Calculated properties

Crystal  Symmetry  System  lab value  Functional  Remark  Effective mass of electrons [mₑ]
MgO3Zn2  P3m1, no. 156  -  -  optB86b-vdW  -  0.23
O2Ti(B)  -  (001) plane strained biaxially by -3%  unstrained TiO2 (anatase, I41/amd): electron mass 1 m_e (single crystal)  GFN1-xTB (tight binding)  doubtful  2.11
BiS3Sb  C2, no. 5  -  -  DFT-PBEsol  -  0.29
MgS  P63mc  -2% biaxial strain in the (0001) plane  -  DFT (LDA)  -  0.25
AgLuSeTe  R3m, no. 160  -  -  RPBE  -  0.38
As2Pt  C2/c, no. 15  -  -  DFT-PBEsol  -  0.11
GaInO3  Cm, no. 8  uniaxial strain ε = +3% along [010]  -  PBE+D3  -  0.16
HfRb4Se4  P-43m, no. 215  -  -  DFT-PBEsol  -  0.37
LaTaO4  P-4m2  on the lattice of YTaO4  -  DFT-r2SCAN  -  0.77
Al2As3Ga  Cm, no. 8  Cm atomic arrangement with 39% mixed pairs  -  DFT-PBEsol  doubtful  0.08
ordered Ga0.5Al0.5N  Pmc21, no. 26  -  -  DFT-PBE  -  0.24
ordered Sn0.0625Si0.4375Ge0.5  Cm, no. 8  (100) plane strained biaxially by -1.2%  -  GFN1-xTB (tight binding)  doubtful: the gap is so narrow that the bands may be inverted  0.29
GeN4Si2  P21/m, no. 11  uniaxially strained by +2.4% along [001], zero transverse strain  -  DFT-PBE  -  0.42
HgBe3S4  P3m1  -  -  DFT-PBE  -  0.35
BCOSc  -  nanosheet, same cell size and shape as InBCO  -  DFT-PBEsol  -  1.06
Hf2O8SnZr  Pm, no. 6  -  -  DFT-PBEsol  -  0.55
paraelectric SbSI  Pnma  -1.2% uniaxial strain along [010]  -  DFT (LDA)  -  0.29
Na2Nb2O3S3  R3, no. 146  -  -  DFT-PBE  -  0.98
ordered Mg0.5Zn0.5Se  R3m, no. 160  -  -  WC  -  0.13
Cd2MgO6Pb3  P4mm, no. 99  at 3 GPa  -  rev-vdW-DF2  doubtful  2.57
Be4CdS3Se2  R3m, no. 160  -  -  r²SCAN+rVV10  -  0.54
double perovskite Ba2MgO6Te  -  same cell size and shape as MgPb2TeO6  -  DFT-r2SCAN  -  0.39
NbO5Ta  P2/m, no. 10  +3.38% [010]/[100] shear strain  -  DFT-PBEsol  -  0.45
I2O5  P21/c, no. 14  -  -  vdW-DF-C09  -  0.76